Simulation summary

rhombohedral silver bismuthate [R-3, rhombohedral] by r2SCAN+rVV10 -> density 8.41 g/cm³, energy above competing phases 72 meV/atom, cohesive energy 3.56 eV/atom, states at Fermi level 0.17 per eV per atom [experimental value: density 8.18 g/cm³ (ilmenite-type, 296 K, from unit cell, neutron powder diffraction)]
hexagonal Ge1 N3 Ta1 [P6_1, hexagonal] by DFT (r2SCAN) -> density 6.64 g/cm³, energy above competing phases 198 meV/atom, cohesive energy 5.80 eV/atom
Ca2Mg7Tc(CN2)10 [P-3m1] by DFT (r2SCAN) -> density 2.71 g/cm³, energy above competing phases 84 meV/atom, cohesive energy 5.51 eV/atom, states at Fermi level 0.03 per eV per atom
trigonal Bi4 Cr2 Sn1 [P-3m1, trigonal] by r2SCAN+rVV10 -> density 9.07 g/cm³, energy above competing phases 56 meV/atom, cohesive energy 2.97 eV/atom, states at Fermi level 0.33 per eV per atom
monoclinic Ni1 O5 Sc2 [C2/m, monoclinic] by r2SCAN+U -> density 4.42 g/cm³, energy above competing phases 61 meV/atom
orthorhombic Ni1 O5 V2 [Amm2, orthorhombic] by r2SCAN+U -> density 4.35 g/cm³, energy above competing phases 334 meV/atom, states at Fermi level 0.34 per eV per atom
trigonal Ga2 Hf1 S6 Zn1 [P-31m, trigonal] by r2SCAN+rVV10 -> density 5.13 g/cm³, energy above competing phases 222 meV/atom, cohesive energy 4.23 eV/atom
tetragonal Ca1 Mn1 N3 Ti1 [P4/nmm, tetragonal] by DFT (r2SCAN) -> density 3.92 g/cm³, energy above competing phases 130 meV/atom, cohesive energy 5.22 eV/atom
monoclinic Ni2 Pd7 Te1 [C2/m, monoclinic] by DFT (PBEsol) -> density 11.24 g/cm³, states at Fermi level 1.04 per eV per atom
monoclinic Cu2 Mo1 O3 [Cm, monoclinic] by DFT (r2SCAN) -> density 6.62 g/cm³, energy above competing phases 238 meV/atom, cohesive energy 4.81 eV/atom
hexagonal Ba2 Si7 Sr3 [P-62m, hexagonal] by DFT (r2SCAN) -> density 3.82 g/cm³, energy above competing phases 6 meV/atom, cohesive energy 4.01 eV/atom, states at Fermi level 0.23 per eV per atom
Sm2Mn2Co15 [R-3m] by DFT (r2SCAN) -> density 8.67 g/cm³, energy above competing phases 8 meV/atom, states at Fermi level 0.59 per eV per atom